Simulation summary

crystal  space group  system  theory  r²SCAN ΔE_ads(O) [eV]
orthorhombic Co₇Ir₃(115) surface  Amm2, No. 38  -  r2SCAN  -0.33
orthorhombic Co₅NiGeSi(122) surface  Pmmn, No. 59  slab: large  r2SCAN  -0.30